SevenNet-l3i5 (machine-learned potential) gives hexagonal Pd3Zn2Sr (P6/mmm) (remark: doubtful: the cell and its end members may not have kept one structure) an energy of mixing ΔE_mix (reference states: SrZn5 and SrPd5, both in space group P6/mmm) of -319.3 meV atom⁻¹.